With r2SCAN meta-GGA, we obtain for alpha-BaCu$_2$Se$_2$ a ρ$_{calc}$ of 6.47 g/cm^3, an energy relative to competing phases of 1 meV atom⁻¹ and a cohesive energy of 4.03 eV per atom.